CuAu-ordered AlGaN2 (P-4m2) / WC (remark: doubtful: it includes the strain energy of another functional's geometry) / GaN–AlN mixing energy (F-43m endmembers as reference) 0.731 meV per atom